First-principles data

Task: estimate the DD-r2SCANH with spin-orbit coupling result for AlCl₃IK (No. 19).
Answer: excess of the smallest direct bandgap over the fundamental bandgap at the DD-r2SCANH level 0.02 eV

Q: What does DD-r2SCANH with spin-orbit coupling give for Pb3Al3SbSi2O14 (P321)?
A: The excess of the smallest direct bandgap over the fundamental bandgap at the DD-r2SCANH level is 0.23 eV.

Task: estimate the DD-r2SCANH with spin-orbit coupling result for silver tantalate (No. 167).
Answer: excess of the smallest direct bandgap over the fundamental bandgap at the DD-r2SCANH level 0.02 eV

Task: estimate the DD-r2SCANH with spin-orbit coupling result for NbO2F (P3121).
Answer: excess of the smallest direct bandgap over the fundamental bandgap at the DD-r2SCANH level 0.18 eV